Calculations on Ba3ScPb2O9 in P-3m1 with r2SCAN meta-GGA yield a N(E) within ~0.4 eV of E_F of 0.682 states/eV per atom.

With HISS, we obtain for a neutral In vacancy (V(In)) in Cu₆InSi in Pmm2, #25 (calculated in a cell of 32 atoms) a N(E) within ~0.4 eV of E_F of 0.226 states/eV per atom.

With r2SCAN meta-GGA, we obtain for a Ge dopant on an Al site (Ge(Al)) in MnCo₃Al₂ in P4/mmm, #123 (sublattice concentration 1/8) a N(E) within ~0.4 eV of E_F of 0.497 states/eV per atom, a spin polarisation near the Fermi level of 24.25 %, a net μ_spin per cell of 19.29 Bohr magnetons and a maximum spin magnetic moment on a single atom of 3.289 Bohr magnetons.

With MS0, we obtain for MgZr₄N₅ in I4/m, #87 a N(E) within ~0.4 eV of E_F of 0.213 states/eV per atom.

Calculations on an Au dopant on a Ni site (Au(Ni)) in CoNi in P6̄m2, #187 (with 8.33% gold) with optPBE-vdW yield a N(E) within ~0.4 eV of E_F of 1.173 states/eV per atom, a spin polarisation near the Fermi level of -69.65 %, a net μ_spin per cell of 26.97 Bohr magnetons and a maximum spin magnetic moment on a single atom of 1.671 Bohr magnetons.

With SOGGA11, we obtain for an Al dopant on a Mn site (Al(Mn)) in CsMnAs in P4/nmm, #129 (sublattice concentration 1/8) (remark: doubtful: the cell's symmetry or starting geometry may have kept it from a lower structure) a N(E) within ~0.4 eV of E_F of 0.319 states/eV per atom, a spin polarisation near the Fermi level of 0.52 % and a net μ_spin per cell of 4.867 Bohr magnetons.

Calculations on a neutral Y vacancy (V(Y)) (next to 3 P and 3 S) in Y₈CP₃S₄ in R3̄m, #166 (calculated in a cell of 32 atoms) with OFR2 yield a N(E) within ~0.4 eV of E_F of 0.195 states/eV per atom.

With HSE03, we obtain for P substituting for Te (site 4 of 5) in Ti3Te5 in P-1 (1 in 20) a N(E) within ~0.4 eV of E_F of 0.472 states/eV per atom.

Calculations on a Zr dopant on a vanadium site (Zr(V)) (site 2 of 2) in V₄InC₂Sb in P6̄m2, #187 (sublattice concentration 1/16) with r2SCAN meta-GGA yield a N(E) within ~0.4 eV of E_F of 0.703 states/eV per atom.

Calculations on Ir₂AuSi₂ in I4/mmm, #139 with DFT-LDA yield a N(E) within ~0.4 eV of E_F of 0.205 states/eV per atom.

With GGA-PBEsol, we obtain for a neutral Al vacancy (12-fold site) in Ti6Ni7Al16 in Fm-3m (29-atom cell) a N(E) within ~0.4 eV of E_F of 0.469 states/eV per atom.

With r2SCAN+SOC, we obtain for an Al dopant on a Cu site (Al(Cu)) in Ca₂CuO₃ (dicalcium cuprate) in Immm, #71 (sublattice concentration 1/5) a N(E) within ~0.4 eV of E_F of 0.150 states/eV per atom.

Calculations on Co₂Pt₃Ni₄ in C2/m, #12 with GAM yield a N(E) within ~0.4 eV of E_F of 1.141 states/eV per atom, a spin polarisation near the Fermi level of -73.33 % and a maximum spin magnetic moment on a single atom of 2.015 Bohr magnetons.

Calculations on a neutral Se vacancy (Vac(Se)) (site 2 of 4) in Mo₃VSe₈ in Pmm2, #25 (calculated in a cell of 24 atoms) with rMS-RPBEl (remark: doubtful: the cells may be in different spin or electronic states, so their differences needn't come from the stated change) yield a N(E) within ~0.4 eV of E_F of 0.242 states/eV per atom.

With GGA-PBEsol, we obtain for a neutral Ir vacancy (V(Ir)) in Cr₂Ir in Fd3̄m, #227 (calculated in a cell of 24 atoms) a N(E) within ~0.4 eV of E_F of 0.836 states/eV per atom.

With r2SCAN meta-GGA, we obtain for BaInP in Pnma, #62 a N(E) within ~0.4 eV of E_F of 0.170 states/eV per atom.

With DFT-LDA, we obtain for SrIrSiGe2 in Fmm2 a N(E) within ~0.4 eV of E_F of 0.365 states/eV per atom.

Calculations on an Ag dopant on an In site (Ag(In)) in InSn₃ in I4/mmm, #139 (sublattice concentration 1/9) with GGA-PBEsol yield a N(E) within ~0.4 eV of E_F of 0.512 states/eV per atom.

Calculations on B2 YRh in Pm-3m with HSE06 hybrid DFT yield a N(E) within ~0.4 eV of E_F of 0.372 states/eV per atom.

With MS2, we obtain for a neutral Cr-on-Hf antisite in HfZrCr4 in F-43m (24-atom cell) a N(E) within ~0.4 eV of E_F of 0.814 states/eV per atom, a spin polarisation near the Fermi level of 9.30 %, a net μ_spin per cell of 0.118 Bohr magnetons and a maximum spin magnetic moment on a single atom of 2.723 Bohr magnetons.

With OFR2, we obtain for LiCu₃MnSe₄ in P4̄3m, #215 a N(E) within ~0.4 eV of E_F of 0.451 states/eV per atom, a spin polarisation near the Fermi level of 77.65 % and a maximum spin magnetic moment on a single atom of 3.315 Bohr magnetons.

With GGA-PBEsol, we obtain for a Sn dopant on a Ti site (Sn(Ti)) (site 3 of 4) in Hf₃Ti₄CN₆ in R3m, #160 (with 8.33% tin) a N(E) within ~0.4 eV of E_F of 0.352 states/eV per atom.

Calculations on VAs4 in C2/c with GGA-PBEsol yield a N(E) within ~0.4 eV of E_F of 0.473 states/eV per atom.

With DFT-LDA, we obtain for a Bi dopant on a Te site (Bi(Te)) in kotulskite (palladium monotelluride) in P6₃/mmc, #194 (sublattice concentration 1/16) a N(E) within ~0.4 eV of E_F of 0.506 states/eV per atom.

With WC, we obtain for TiIrAl₅ in P4/mmm, #123 a N(E) within ~0.4 eV of E_F of 0.444 states/eV per atom.

Calculations on a Cl dopant on a S site (Cl(S)) (site 2 of 5) in Nb₂W₂S₅Se₃ in Pm, #6 (sublattice concentration 1/10) with r2SCAN+D3(BJ) yield a N(E) within ~0.4 eV of E_F of 0.398 states/eV per atom.

Calculations on YZrAs in P4/nmm with HISS yield a N(E) within ~0.4 eV of E_F of 0.581 states/eV per atom.

Calculations on Hf₅ZrAlAs₂ in Amm2, #38 with HSE06 hybrid DFT yield a N(E) within ~0.4 eV of E_F of 0.256 states/eV per atom and a mixing energy relative to Zr₆AlAs₂ and Hf₆AlAs₂ in the P6̄2m structure of 12.57 meV/atom.

With GGA-PBEsol, we obtain for a neutral Si vacancy (Vac(Si)) (next to 6 Si, 2 Ti, 2 V and 2 Zr) in ZrTiV₂Si₈ in P1, #1 (calculated in a cell of 36 atoms) a N(E) within ~0.4 eV of E_F of 0.434 states/eV per atom.

With HSE06 hybrid DFT, we obtain for a neutral Mg vacancy (V(Mg)) (site 5 of 5) in Mg₁₅Si in P6̄m2, #187 (calculated in a cell of 48 atoms) a N(E) within ~0.4 eV of E_F of 0.346 states/eV per atom.

With GGA-PBEsol, we obtain for a neutral Ni vacancy in NiO2F in C2221 (32-atom cell) (remark: doubtful) a N(E) within ~0.4 eV of E_F of 0.487 states/eV per atom, a spin polarisation near the Fermi level of -2.66 %, a net μ_spin per cell of 0.675 Bohr magnetons and a maximum spin magnetic moment on a single atom of 0.683 Bohr magnetons.

With r2SCAN meta-GGA, we obtain for an Au dopant on an Ag site (Au(Ag)) (11-fold site) in YAg₆Al₄ in P6̄m2, #187 (sublattice concentration 1/18) a N(E) within ~0.4 eV of E_F of 0.321 states/eV per atom.